With r2SCAN+U, we obtain for Cl2 Co2 O4 Sr3 (I4/mmm) an isochoric specific heat capacity (298 K) of 0.470 kJ/(kg K).